Computed values

Crystal, Space group, System, Method, Result
ordered Sc0.25Ga0.25Al0.5N, "P3m1, #156", at 6 GPa, PET-OMat-S (machine-learned potential), mean atomic volume 11.5 Å3/atom
Ga5 N3 P1 Sb1, "Imm2, #44", -, GGA-PBEsol, ΔE_f -0.16 eV/atom